Relaxed structures from a DFT study of CoCp(CO)2 adsorbed on bare rutile SnO2(110)

They can include metastable forms and reference structures, such as a clean host or a free molecule. Learned potentials proposed many of the starting structures, and made any amorphous part.

A slab (C7CoH5O98Sn48), relaxed in r2SCAN+rVV10 with the first 72 atoms held:
159
Lattice="11.7086 0 0 4.0184 10.9974 0 0 0 34" pbc="T T F"
O 7.163 0.916 5
O 9.784 2.749 5
O 12.405 4.582 5
O 3.318 6.415 5
O 5.939 8.248 5
O 8.56 10.081 5
Sn 5.852 0 6.164
Sn 8.473 1.833 6.164
Sn 11.095 3.666 6.164
Sn 13.716 5.498 6.164
Sn 4.628 7.331 6.164
Sn 7.25 9.164 6.164
O 9.682 0.104 6.285
O 4.644 1.728 6.286
O 12.303 1.937 6.285
O 7.265 3.561 6.286
O 3.216 3.77 6.285
O 9.886 5.394 6.286
O 5.837 5.603 6.285
O 12.507 7.226 6.286
O 8.458 7.436 6.285
O 3.42 9.059 6.286
O 11.079 9.269 6.285
O 6.041 10.892 6.286
Sn 11.706 0 6.57
Sn 2.619 1.833 6.57
Sn 5.24 3.666 6.57
Sn 7.861 5.498 6.57
Sn 10.482 7.331 6.57
Sn 13.104 9.164 6.57
O 7.163 0.916 7.616
O 9.784 2.749 7.616
O 12.405 4.582 7.616
O 3.318 6.415 7.616
O 5.939 8.248 7.616
O 8.56 10.08 7.616
O 11.706 0 8.556
O 2.619 1.833 8.556
O 5.24 3.666 8.556
O 7.861 5.499 8.556
O 10.482 7.332 8.556
O 13.103 9.165 8.556
Sn 7.163 0.916 9.634
Sn 9.784 2.749 9.634
Sn 12.405 4.582 9.634
Sn 3.317 6.415 9.634
Sn 5.939 8.248 9.634
Sn 8.56 10.081 9.634
O 9.226 0.756 9.745
O 5.099 1.077 9.744
O 11.848 2.589 9.745
O 7.72 2.91 9.744
O 2.76 4.421 9.745
O 10.341 4.743 9.744
O 5.381 6.254 9.745
O 12.962 6.576 9.744
O 8.002 8.087 9.745
O 3.875 8.409 9.744
O 10.623 9.92 9.745
O 6.496 10.242 9.744
Sn 1.308 0.916 9.898
Sn 3.929 2.749 9.898
Sn 6.551 4.582 9.898
Sn 9.172 6.415 9.898
Sn 11.793 8.248 9.898
Sn 14.414 10.081 9.898
O 11.706 0 11.166
O 2.619 1.833 11.166
O 5.24 3.666 11.166
O 7.861 5.498 11.166
O 10.482 7.331 11.166
O 13.104 9.164 11.166
O 7.172 0.912 11.731
O 9.786 2.74 11.734
O 12.392 4.584 11.725
O 3.309 6.46 11.728
O 5.919 8.283 11.745
O 8.531 10.095 11.736
Sn 5.843 0.005 12.988
Sn 8.466 1.841 13.004
Sn 11.087 3.674 13.001
Sn 13.713 5.501 12.97
Sn 4.636 7.349 13.024
Sn 7.241 9.164 13.033
O 3.18 3.836 13.12
O 11.024 9.322 13.125
Sn 11.71 0.018 13.222
O 9.645 0.157 13.219
O 4.688 1.685 13.179
Sn 2.628 1.855 13.224
O 12.265 1.998 13.168
O 7.3 3.511 13.186
O 9.918 5.342 13.187
O 5.797 5.668 13.152
O 12.531 7.169 13.187
O 8.413 7.492 13.151
O 3.441 9.026 13.246
Sn 13.074 9.161 13.199
O 6.074 10.854 13.222
Sn 5.237 3.683 13.26
Sn 7.851 5.508 13.265
Sn 10.463 7.335 13.252
O 3.319 6.374 14.316
O 7.171 0.898 14.355
O 9.791 2.739 14.358
O 12.418 4.567 14.351
O 5.96 8.233 14.399
O 8.591 10.067 14.356
O 12.93 9.184 15.245
O 11.7 0.113 15.325
O 2.635 1.953 15.253
O 5.224 3.726 15.304
O 7.839 5.528 15.309
O 10.417 7.37 15.302
Sn 7.144 0.941 16.341
Sn 9.758 2.789 16.342
Sn 12.409 4.57 16.339
Sn 3.31 6.423 16.285
O 3.823 8.414 16.304
Sn 8.571 10.082 16.341
Sn 5.903 8.302 16.435
Sn 14.322 10.08 16.393
O 6.521 10.263 16.488
Sn 1.413 0.997 16.592
O 5.118 1.037 16.611
O 7.743 2.866 16.643
O 10.388 4.71 16.627
O 12.99 6.553 16.617
O 9.21 0.803 16.684
O 11.786 2.595 16.732
O 2.717 4.499 16.696
O 5.296 6.371 16.744
O 7.94 8.181 16.738
Sn 11.732 8.216 16.706
O 10.612 9.988 16.745
Sn 3.959 2.793 16.759
Sn 6.537 4.625 16.76
Sn 9.141 6.43 16.765
O 2.62 1.823 17.904
O 7.864 5.497 17.948
O 13.265 9.143 17.855
O 5.248 3.693 17.952
O 10.516 7.298 17.958
O 4.04 10.647 17.989
O 5.204 8.837 18.636
C 4.175 9.523 18.681
H 3.389 6.232 19.134
H 12.406 6.736 19.279
Co 14.226 8.974 19.548
C 2.882 6.916 19.802
C 13.182 7.121 19.929
C 13.859 10.628 19.963
O 9.593 0.703 20.251
C 3.528 7.686 20.809
H 4.593 7.758 20.956
C 12.954 8.029 20.976
H 11.993 8.411 21.281
C 14.234 8.391 21.524
H 14.405 9.076 22.341

A slab (C7CoH5O98Sn48), relaxed in r2SCAN+rVV10 with the first 72 atoms held:
159
Lattice="11.7086 0 0 4.0184 10.9974 0 0 0 34" pbc="T T F"
O 7.163 0.916 5
O 9.784 2.749 5
O 12.405 4.582 5
O 3.318 6.415 5
O 5.939 8.248 5
O 8.56 10.081 5
Sn 5.852 0 6.164
Sn 8.473 1.833 6.164
Sn 11.095 3.666 6.164
Sn 13.716 5.498 6.164
Sn 4.628 7.331 6.164
Sn 7.25 9.164 6.164
O 9.682 0.104 6.285
O 4.644 1.728 6.286
O 12.303 1.937 6.285
O 7.265 3.561 6.286
O 3.216 3.77 6.285
O 9.886 5.394 6.286
O 5.837 5.603 6.285
O 12.507 7.226 6.286
O 8.458 7.436 6.285
O 3.42 9.059 6.286
O 11.079 9.269 6.285
O 6.041 10.892 6.286
Sn 11.706 0 6.57
Sn 2.619 1.833 6.57
Sn 5.24 3.666 6.57
Sn 7.861 5.498 6.57
Sn 10.482 7.331 6.57
Sn 13.104 9.164 6.57
O 7.163 0.916 7.616
O 9.784 2.749 7.616
O 12.405 4.582 7.616
O 3.318 6.415 7.616
O 5.939 8.248 7.616
O 8.56 10.08 7.616
O 11.706 0 8.556
O 2.619 1.833 8.556
O 5.24 3.666 8.556
O 7.861 5.499 8.556
O 10.482 7.332 8.556
O 13.103 9.165 8.556
Sn 7.163 0.916 9.634
Sn 9.784 2.749 9.634
Sn 12.405 4.582 9.634
Sn 3.317 6.415 9.634
Sn 5.939 8.248 9.634
Sn 8.56 10.081 9.634
O 9.226 0.756 9.745
O 5.099 1.077 9.744
O 11.848 2.589 9.745
O 7.72 2.91 9.744
O 2.76 4.421 9.745
O 10.341 4.743 9.744
O 5.381 6.254 9.745
O 12.962 6.576 9.744
O 8.002 8.087 9.745
O 3.875 8.409 9.744
O 10.623 9.92 9.745
O 6.496 10.242 9.744
Sn 1.308 0.916 9.898
Sn 3.929 2.749 9.898
Sn 6.551 4.582 9.898
Sn 9.172 6.415 9.898
Sn 11.793 8.248 9.898
Sn 14.414 10.081 9.898
O 11.706 0 11.166
O 2.619 1.833 11.166
O 5.24 3.666 11.166
O 7.861 5.498 11.166
O 10.482 7.331 11.166
O 13.104 9.164 11.166
O 7.168 0.91 11.731
O 9.796 2.73 11.73
O 12.417 4.562 11.729
O 3.315 6.423 11.73
O 5.926 8.266 11.73
O 8.546 10.098 11.73
Sn 8.469 1.833 12.998
Sn 11.093 3.665 12.992
Sn 13.717 5.503 12.994
Sn 4.628 7.329 12.998
Sn 7.249 9.165 12.995
Sn 9.874 10.996 12.999
O 9.644 0.154 13.19
O 4.691 1.679 13.164
Sn 2.635 1.845 13.207
O 12.269 1.98 13.23
O 7.307 3.507 13.163
Sn 5.251 3.673 13.248
O 3.186 3.833 13.162
O 9.925 5.335 13.162
O 5.801 5.662 13.166
O 12.54 7.167 13.158
O 8.416 7.493 13.166
O 3.454 9.007 13.19
Sn 13.091 9.155 13.237
O 11.034 9.32 13.16
O 6.069 10.848 13.229
Sn 15.713 10.989 13.232
Sn 7.864 5.5 13.261
Sn 10.477 7.327 13.26
O 9.782 2.745 14.345
O 12.41 4.578 14.34
O 5.933 8.253 14.345
O 8.555 10.089 14.347
O 7.167 0.911 14.363
O 3.315 6.42 14.361
O 2.696 1.893 15.254
O 5.265 3.679 15.292
O 7.867 5.493 15.299
O 10.472 7.318 15.298
O 13.066 9.135 15.272
O 15.674 10.964 15.342
Sn 9.768 2.764 16.327
Sn 12.399 4.593 16.321
Sn 5.949 8.234 16.326
Sn 8.569 10.066 16.331
Sn 7.168 0.902 16.355
Sn 1.348 0.959 16.449
Sn 3.316 6.418 16.352
O 11.822 2.612 16.587
O 5.337 6.308 16.642
O 13.002 6.524 16.643
O 10.587 9.965 16.637
O 6.506 10.22 16.596
O 9.237 0.8 16.692
O 5.114 1.02 16.682
Sn 3.99 2.785 16.695
O 7.748 2.84 16.653
O 2.717 4.451 16.681
O 10.388 4.676 16.672
O 7.957 8.15 16.651
O 3.924 8.397 16.687
Sn 14.326 10.011 16.66
Sn 6.563 4.59 16.758
Sn 9.164 6.407 16.755
Sn 11.758 8.219 16.757
O 2.543 1.801 17.839
O 7.86 5.495 17.94
O 10.468 7.312 17.942
O 13.091 9.161 17.922
O 0.166 0.124 18.001
O 5.228 3.673 17.95
C 0.697 0.028 19.232
O 8.029 9.993 19.365
C 7.299 10.865 19.492
Co 2.237 1.235 19.642
H 12.75 3.821 19.562
H 3.725 3.645 19.878
O 4.3 10.28 20.07
C 1.556 3.141 20.223
C 2.976 3.071 20.41
C 0.943 2.153 21.024
H 11.595 1.945 21.085
C 3.229 2.023 21.312
H 4.205 1.69 21.635
C 1.974 1.416 21.669
H 1.833 0.568 22.319
